Compound & Method & Remark & Si–V pair migration energy along [1$\bar{1}$0] (Mo sites) [eV] & E$_m$(Si_i) along [1$\bar{1}$0], interstitial or interstitialcy [eV] \\
\hline
Si diffusion along the Σ19 (116)[1-10] symmetric tilt grain boundary in bcc Mo & DFT-r2SCAN & this method missed its lab check & 1.22 & 1.12 \\